Within DFT (PBEsol), the (010) surface of La2CuSn6 (space group Amm2) (6.7 Å film) is found to have a surface energy σ of 0.90 J m-2.

Within r2SCAN meta-GGA, the (110) surface of Nb2W6Mo3 (space group C2/m) (8.8 Å film) is found to have a surface energy σ of 3.35 J m-2.

a (1 1 0)-oriented monoclinic K5AuCl4 surface (space group C2/m, #12) (12.6 Å thin film) was studied in r2SCAN meta-GGA, where its surface energy σ equals 0.35 J m-2.

Within rev-vdW-DF2, the (110) surface of Ti3Ir (space group Fm-3m) (11.0 Å film) (remark: doubtful: it includes the strain energy of another functional's geometry) is found to have a surface energy σ of 2.27 J m-2.

Within DFT-LDA, a (0 1 0)-oriented monoclinic Pd5Se surface (space group C2/m, #12) (4.3 Å thin film) (remark: doubtful: it includes the strain energy of another functional's geometry) is found to have a surface energy σ of 1.49 J m-2.

Within DFT (PBEsol), a (1 1 0)-oriented cubic MgHfPtZn surface (space group F-43m, #216) (9.1 Å thin film) is found to have a surface energy σ of 1.60 J m-2.

a (11-20)-oriented trigonal Mg2Cd2S3Te surface (space group P3m1, #156) (8.4 Å thin film) was studied in r2SCAN meta-GGA, where its surface energy σ equals 0.36 J m-2.

The (100) surface of BeCdSn2As4 (space group I-4) (5.8 Å film) was studied in HSE06 hybrid DFT, where its surface energy σ equals 0.70 J m-2.

Within r2SCAN meta-GGA, the (001) surface of K2IrBr6 (space group C2/m) (5.9 Å film) is found to have a surface energy σ of 0.09 J m-2.

Within r2SCAN meta-GGA, a (0 0 1)-oriented tetragonal Ta3Au2 surface (space group I4/mmm, #139) (22.8 Å thin film) is found to have a surface energy σ of 1.79 J m-2.

a (1 0 0)-oriented orthorhombic CaPtPdGa5 surface (space group Imm2, #44) (9.8 Å thin film) was studied in OFR2 (remark: doubtful: it includes the strain energy of another functional's geometry), where its surface energy σ equals 1.03 J m-2.

a (1 0 0)-oriented monoclinic Pd2Au6Al surface (space group C2/m, #12) (14.1 Å thin film) was studied in HSE06 hybrid DFT (remark: doubtful: it includes the strain energy of another functional's geometry), where its surface energy σ equals 0.95 J m-2.

Within PET-OMAD-S (machine-learned potential), a (1 1 0)-oriented tetragonal TiAgCuAl surface (space group P4mm, #99) (8.0 Å thin film) is found to have a surface energy σ of 1.65 J m-2.

a (10-10)-oriented hexagonal Ti2RuAl3 surface (space group P63/mmc, #194) (8.8 Å thin film) was studied in MACE-MPA-0 (machine-learned potential), where its surface energy σ equals 1.57 J m-2.

Within PET-OMat-S (machine-learned potential), a (11-20)-oriented hexagonal manganese selenide surface (space group P63/mmc, #194) (9.4 Å thin film) (remark: not the ground state) is found to have a surface energy σ of 0.50 J m-2.

Within DFT (PBEsol), a (1 0 0)-oriented tetragonal Rb2CdF2Cl2 surface (space group I4/mmm, #139) (6.9 Å thin film) is found to have a surface energy σ of 0.28 J m-2.

a (1 1 0)-oriented cubic SrCaSn surface (space group F-43m, #216) (16.3 Å thin film) was studied in HSEsol (remark: doubtful: it includes the strain energy of another functional's geometry), where its surface energy σ equals 0.60 J m-2.

Within DFT (PBEsol), the (110) surface of W2IrPt (space group P4/mmm) (5.8 Å film) is found to have a surface energy σ of 3.52 J m-2.

Within rMS-RPBEl, the (101) surface of Sc5Au4In (space group P4/mmm) (13.2 Å film) (remark: doubtful: it includes the strain energy of another functional's geometry) is found to have a surface energy σ of 1.43 J m-2.

a (10-10)-oriented hexagonal Pd6SnSb2 surface (space group P-62m, #189) (12.9 Å thin film) was studied in r2SCAN+SOC, where its surface energy σ equals 1.04 J m-2.

Within mBEEF, a (1 0 0)-oriented orthorhombic SrAuGa2Sn surface (space group Imm2, #44) (8.7 Å thin film) (remark: doubtful: it includes the strain energy of another functional's geometry) is found to have a surface energy σ of 0.75 J m-2.

a (10-11)-oriented rhombohedral Ru4Ir surface (space group R-3m, #166) (6.9 Å thin film) was studied in r2SCAN meta-GGA, where its surface energy σ equals 3.15 J m-2.

a (1 0 0)-oriented orthorhombic Co3Si surface (space group Pmmn, #59) (5.9 Å thin film) was studied in r2SCAN meta-GGA, where its surface energy σ equals 1.82 J m-2.

Within r2SCAN+D3(BJ)+SOC, a (1 0 0)-oriented orthorhombic AuAg4In surface (space group Cmmm, #65) (8.2 Å thin film) (remark: doubtful: it includes the strain energy of another functional's geometry) is found to have a surface energy σ of 1.31 J m-2.

a (0 1 0)-oriented orthorhombic Lu2Pt surface (space group Pnma, #62) (4.6 Å thin film) was studied in r2SCAN+SOC (remark: doubtful: it includes the strain energy of another functional's geometry), where its surface energy σ equals 0.94 J m-2.

a (0 0 1)-oriented monoclinic Ta3Nb8 surface (space group C2/m, #12) (18.6 Å thin film) was studied in r2SCAN meta-GGA, where its surface energy σ equals 2.66 J m-2.

a (1 0 0)-oriented monoclinic Ti2Se surface (space group C2/m, #12) (6.9 Å thin film) was studied in DFT (PBEsol), where its surface energy σ equals 1.07 J m-2.

Within r2SCAN+rVV10, a (0 0 1)-oriented scheelite-type calcium molybdate surface (space group I41/a, #88) (8.5 Å thin film) (remark: doubtful: it includes the strain energy of another functional's geometry) is found to have a surface energy σ of 0.72 J m-2.

Within CHGNet 0.3.0 (machine-learned potential), a (11-20)-oriented hexagonal LaCo2 surface (space group P6/mmm, #191) (9.7 Å thin film) is found to have a surface energy σ of 1.00 J m-2.

a (1 0 0)-oriented monoclinic BVO surface (space group C2, #5) (12.6 Å thin film) was studied in DFT (PBEsol), where its surface energy σ equals 0.40 J m-2.

Within r2SCAN meta-GGA, a (0 1 0)-oriented monoclinic MgSc5Se6 surface (space group C2/m, #12) (11.5 Å thin film) is found to have a surface energy σ of 0.89 J m-2.

Within PET-OMat-S (machine-learned potential), a (1 1 0)-oriented tetragonal W5RuIr4 surface (space group P4/mmm, #123) (7.8 Å thin film) is found to have a surface energy σ of 3.23 J m-2.